{"compound": "an O vacancy with added 2 H near the interface of nitrided SiO2 on the polar faces of 4H-SiC", "system": "0.6 Å into the amorphous SiO2 from interface 2, the C face, (000-1), of 4H-SiC against nitrided SiO2", "method": "DFT-HSE06", "remark": "one site in one model; the passivant doesn't stay bonded at the defect", "net spin moment (charge state +2) [μB]": 0.00}
{"compound": "4H-SiC", "system": "B-on-C substitution complexed with a Ga-on-Si substitution (B_C–Ga_Si), 4H polytype, charge -1, spin 1/2, on the hexagonal site of Si and the quasi-cubic site of C, about Cs symmetry, nucleus: B with 3 Si at 1.91 Å and 1 Ga at 2.12 Å, part of the defect and with the most spin", "method": "DD-PBE0 on HSE06 geometries", "isotropic ¹¹B hyperfine coupling a [MHz]": 16.6, "axial ¹¹B hyperfine coupling b (A∥ = a + 2b) [MHz]": 26.8, "quadrupole coupling eQVzz/h of ¹¹B [MHz]": 2.44, "net spin on the atom (in its Voronoi cell) [electrons]": 0.407}
{"compound": "non-crystalline Ga-Zn oxide of metal composition Ga:Zn = 1:5", "system": "mean spectrum of 8 random O atoms, quenched structure 7, no defects, broadening of 1 eV, energy axis shifted so the ZnO peak matches experiment", "method": "r2SCAN with a full core hole", "remark": "not checked against measurements; a learned potential made the glass", "peak cross-section of the O K-edge absorption (1st of 2 peaks) [Mb]": 0.88, "peak cross-section of the O K-edge absorption (2nd of 2 peaks) [Mb]": 0.92}
{"compound": "cubic NiSi2", "space_group": "#225", "system": "K-on-Ni substitution (K_Ni)", "method": "RPBE on r2SCAN geometries", "remark": "not checked against measurements", "solution energy (against bulk K and bulk Ni) [eV]": 7.81}
{"compound": "reconstructed amorphous SiO2 with free OH, plus 4.1 HCl per nm²", "system": "recoil ejection of SiCl2 from the surface, T = 0 K, supercell area 1.45 nm², outward normal recoil of the whole SiCl2 species, with its Si atom 1.29 Å deeper than the topmost atom and 2 Si–O bonds to the surface", "method": "r2SCAN molecular dynamics", "remark": "not checked against measurements; a weaker kick already tears the group apart; a learned potential made the glass; the threshold for a recoil of one of its atoms alone could be quite different", "threshold recoil energy [eV]": 31.4, "ratio of the threshold recoil energy to the frozen-atom removal energy": 3.08}
{"compound": "CH2NH2* → CH2* + NH2* on Al-terminated NiAl(100)", "method": "RPBE//rev-vdW-DF2", "remark": "not checked against measurements", "reaction energy (each species adsorbed separately) [eV]": -1.19}
{"compound": "SiI2N(CH3)2(ads) → SiIN(CH3)2(ads) + I(ads) on Ti5Si3(0001) with mixed Si/Ti termination", "method": "rev-vdW-DF2", "remark": "this method missed its lab check; the program warned about an electronic state", "activation barrier from the adsorbed reactant [eV]": 0.71}
{"compound": "a parallel bilayer of GaSe-type AlS on HfS2 in AbC AbbA stacking", "system": "sites lettered from the bottom, anions in capitals, strained to a common lattice", "method": "DFT (LDA)", "remark": "not checked against measurements", "computed band gap [eV]": 0.9}
{"compound": "Ni2Al3", "space_group": "P-3m1", "system": "Re migration by the vacancy mechanism, on Al's site, paired with a vacancy of Al", "method": "optB86b-vdW on r2SCAN geometries", "remark": "not checked against measurements; activation energies built on it missed their lab check", "migration barrier (within the (001) plane) [eV]": 1.40, "upper bound on the migration barrier (in all three dimensions) [eV]": 1.67, "top of the highest hop in which the guest moves (above the lowest guest-vacancy pair) [eV]": 1.40}
{"compound": "fluorinated monoclinic HfO2(001), with 7.6 bridging F per nm²", "system": "surface Hf atom (bonded to 4 O and 2 F, and to As of the adsorbate; 1.0 Å below the adsorbate-free surface's top heavy atom) beside intact adsorbed AsH3, coverage 0.95 per nm²", "method": "r2SCAN+rVV10", "remark": "one of several forms of this termination; the surface is metastable, as it has a lower form", "shortest bond length Hf-O [Å]": 1.94, "longest bond length Hf-O [Å]": 2.22, "shortest bond length Hf-F [Å]": 2.10, "longest bond length Hf-F [Å]": 2.16, "bond length Hf-As (to the adsorbate) [Å]": 2.94}
{"compound": "cubic RuSi", "space_group": "#221", "system": "vacancy-mediated migration of W, substitutional on the Si site, paired with a Si vacancy, chemical potentials limited by the elemental phases or spontaneous vacancy formation, competing compounds neglected", "method": "RPBE on r2SCAN geometries", "remark": "the same calculation in r2SCAN missed its lab check; may not be converged with the cell's size; an upper bound; diffusion in real samples may be far faster", "activation energy of diffusion with equilibrium vacancies (Ru-rich) [eV]": 2.98, "activation energy of diffusion with equilibrium vacancies (Si-rich) [eV]": 3.45}
{"compound": "aqueous cleavage of the Si-O bond of Si(CH3)2-O in the ring Si(CH3)2O(SiH2O)3 (a cluster model of a low-k organosilicate) by acid hydrolysis with H3O⁺", "system": "associative attack at 1 molar etchant, with 3 more water molecules included explicitly", "method": "ωB97M-V/C-PCM//B3LYP-D4", "remark": "this method missed its lab check; probably too high, as the hydronium must stay beside the bond", "Gibbs energy of the reactant complex relative to the separated reactants (25 °C) [kJ/mol]": 40.6, "Gibbs energy of the first transition state relative to the separated reactants (Si-O forms and 2 H transfers, 25 °C) [kJ/mol]": 96.2, "Gibbs energy of the product complex relative to the separated reactants (25 °C) [kJ/mol]": 57.1}